Benchmark for darapskite (Na3(NO3)(SO4)·H2O)

Density: calculated: r2SCAN+rVV10 2.28 g/cm³ | experiment: 2.2 g/cm³ (darapskite, monoclinic, single crystal); 2.202 g/cm³ (darapskite)